DFT results

Within DFT-PBE, monoclinic CoNiAl5(010) (space group Cm) (5.6 Å thick film) (remark: doubtful: it includes the strain energy of another functional's geometry) is found to have a surface energy σ of 1.2 J/m².

monoclinic Pt2NiCd(010) (space group C2/m) (4.1 Å thick film) was studied in DFT (LDA), where its surface energy σ equals 2.1 J/m².

rhombohedral SnCdSeTe(11-20) (space group R3m) (6.4 Å thick film) was studied in DFT-PBEsol, where its surface energy σ equals 0.3 J/m².

Within WC, tetragonal Zr2Au(100) (space group I4/mmm) (6.6 Å thick film) (remark: doubtful: it includes the strain energy of another functional's geometry) is found to have a surface energy σ of 1.9 J/m².

rhombohedral InGaZnO4(11-20) (space group R3m) (5.0 Å thick film) was studied in DFT-r2SCAN, where its surface energy σ equals 1.4 J/m².

EuGe2-type CaSi2(11-20) (9.7 Å thick film) was studied in DFT (LDA) (remark: doubtful: it includes the strain energy of another functional's geometry), where its surface energy σ equals 1.1 J/m².

tetragonal AlTaO4(110) (space group I4_1md) (9.2 Å thick film) was studied in DFT-PBE, where its surface energy σ equals 1.0 J/m².

The (11-20) surface of Al2O3 (space group R-3) (7.3 Å film) was studied in PBE+D3(BJ) (remark: doubtful: it includes the strain energy of another functional's geometry), where its surface energy σ equals 2.1 J/m². Experiment gives Al2O3 (phase not stated) a mean surface energy of 0.905 J/m² (face).